the reaction HCO* → CH* + O* on Al/Ru-terminated RuAl(110); rev-vdW-DF2 (remark: this method missed its lab check); energy barrier for the surface reaction from the adsorbed initial state: 0.51 eV
reaction Mo(CO)6* → Mo(CO)5* + CO* on Mo/Si-terminated tetragonal MoSi2(110); rev-vdW-DF2 (remark: this method missed its lab check; DFT didn't follow the whole path; the saddle is mainly another motion than the bond's breaking); energy barrier for the surface reaction from the adsorbed initial state: 0.30 eV; transition-state energy relative to the gas-phase reactant: -0.85 eV
reaction MoO2(acac)2* → MoO2(acac)* + acac* on Mo(110) precovered with 14.3 Al per nm², 1.75 nm² cell, acac: acetylacetonate; RPBE//rev-vdW-DF2 (remark: the barrier may be too high, as the path starts above the reactants' lowest state; a lower path, on which other bonds change too, may exist; only an estimate, as no saddle converged; further bonds break past the saddle); energy barrier for the surface reaction from the adsorbed initial state: 1.25 eV; transition-state energy relative to the gas-phase reactant: -0.94 eV; change in apparent activation energy relative to the clean surface, both measured from the gas phase: 1.57 eV
formation of 2 SiH2* from SiH2SiH2* on the Si termination of HfSi(210) (cell axes ordered b < c < a); r²SCAN+rVV10//rev-vdW-DF2 (remark: the same calculation in rev-vdW-DF2 missed its lab check); energy barrier for the surface reaction from the adsorbed initial state: 0.98 eV
formation of 2 O* from surface-bound O2 on the (0001) facet of Ru with PF3 already adsorbed at an areal density of 2.9 nm⁻², surface cell area 1.02 nm²; r²SCAN+rVV10//rev-vdW-DF2 (remark: the same calculation in rev-vdW-DF2 missed its lab check on clean surfaces' barriers; an adsorbed state may be short-lived; the saddle is mainly another motion than the bond's breaking); energy barrier for the surface reaction from the adsorbed initial state: 0.20 eV
RhH(PF3)4* dissociation to Rh(PF3)4* + H* on CO/Rh(111) with 5.7 CO species/nm², surface cell area 1.57 nm²; RPBE//rev-vdW-DF2 (remark: the reactant is unbound in this method, so this means little); energy barrier for the surface reaction from the adsorbed initial state: 0.28 eV
reaction Ti(CH3)2Cp2* → Ti(cyclo[CCHCHCHCH])(CH3)2(Cp)* + H* on Si-terminated C54-TiSi2(111) precovered with 8.8 Cl per nm², surface cell area 1.82 nm²; RPBE//rev-vdW-DF2 (remark: the surface itself rearranges; the layer rearranges into a lower form than its reference; the barrier may be far too high, as the path may not begin at the reactant's lowest pose; counts from the reactant's rearranged layer; the top may be too high, as its layer is in a higher form than the reactant's; may include a further rebuilding of the surface; the reactant is unbound in this method, so this means little); energy barrier for the surface reaction from the adsorbed initial state: 3.26 eV
formation of 2 H* from surface-bound H2 on the (111) facet of Ir with NH already adsorbed at an areal density of 7.8 nm⁻², surface cell area 1.03 nm²; RPBE//rev-vdW-DF2 (remark: the layer rearranges into a lower form than its reference; the layer has a lower arrangement that the search missed; the barrier may be too high, as the path starts above the reactants' lowest state; counts from the reactant's rearranged layer; the top may be too high, as its layer is in a higher form than the reactant's; the saddle is mainly another motion than the bond's breaking); energy barrier for the surface reaction from the adsorbed initial state: 0.60 eV
reaction TiCl4* → TiCl3* + Cl* on Al-terminated γ-TiAl(110) precovered with 6.6 C2H5 per nm², surface cell area 1.37 nm²; rev-vdW-DF2 (remark: this method missed its lab check on clean surfaces' barriers; the surface itself rearranges; the program warned about an electronic state; an adsorbed state may be short-lived; the saddle has no imaginary mode on a rigid slab; the layer rearranges into a higher form than its reference, and a lower one may exist; may include a further rebuilding of the surface); energy barrier for the surface reaction from the adsorbed initial state: 1.76 eV
reaction Al(N(CH3)2)3* → Al(N(CH3)2)2* + N(CH3)2* on Al/Ni-terminated NiAl(110) precovered with 21.9 Ni per nm², surface cell area 1.64 nm²; rev-vdW-DF2 (remark: this method missed its lab check on clean surfaces' barriers; the program warned about an electronic state); energy barrier for the surface reaction from the adsorbed initial state: 0.48 eV; transition-state energy relative to the gas-phase reactant: -3.11 eV; change in apparent activation energy relative to the clean surface, both measured from the gas phase: -1.23 eV
dissociation of adsorbed SiH2Cl2 into SiH2Cl* and Cl* on Si-terminated CoSi2(111) bearing 0.7 ⁱPr-DAD per nm², 1.49 nm² cell, iPr-dad: 1,4-diisopropyl-1,4-diazabutadiene; r²SCAN+rVV10//rev-vdW-DF2 (remark: the same calculation in rev-vdW-DF2 missed its lab check on clean surfaces' barriers); energy barrier for the surface reaction from the adsorbed initial state: 0.66 eV; activation energy of the reverse reaction from the separately adsorbed products: 1.72 eV; transition-state energy relative to the gas-phase reactant: 0.22 eV
the reaction ZrF3* → ZrF2* + F* on Al-terminated D023-ZrAl3(110); rev-vdW-DF2 (remark: this method missed its lab check); energy barrier for the surface reaction from the adsorbed initial state: 0.70 eV